Simulation summary

Task: estimate the RPBE//rev-vdW-DF2 result for the reaction Rh(cod)(Cp)* + O* → Rh(Cp)* + cyclo[CH(O)CH2CH2CHCHCH2CH2CH]* on Rh(211) (cod: 1,5-cyclooctadiene) (remark: this method puts whole depositions too far uphill; an adsorbate's ring lies on the surface, and has nearly left its metal).
Answer: reaction energy (each species adsorbed separately) -1.31 eV